Simulation summary

compound & space group & system & method & strain energy E$_{s}$ [meV per atom] & uniaxial stress (tension positive) [GPa] \\
\hline
tetragonal Cu$_{2}$AlBSe$_{4}$ & I$\bar{4}$, #82 & -1.5% strain applied along the [001] axis & r2SCAN meta-GGA & 0.945 & -1.032 \\
bromellite (BeO) & - & +1% strain applied along the [11$\bar{2}$0] axis & r2SCAN meta-GGA & 0.774 & 4.007 \\